Calculated properties

1. F (fluorine) (R-3m), at 1.5 GPa: PBEsol+D3 (remark: without LO-TO splitting) highest phonon wavenumber at q = 0 (without LO–TO splitting) 1004 cm-1
2. CoFe2 (P-3m1), +3% biaxial strain in the (0001) plane: DFT-PBEsol (remark: without LO-TO splitting) highest phonon wavenumber at q = 0 (without LO–TO splitting) 295 cm-1